First-principles data

Calculations on Zr2Rh (I4/mcm) with DFT-PBEsol yield an atomic volume of 19 Å³ per atom.